Formula & Space group & Functional & Volume [Å³/atom] \\
\hline
monoclinic Al3BO6 & P21 & DFT (r2SCAN) & 8.2 \\
AlAsO3 & R-3 & r²SCAN+rVV10 & 12.3 \\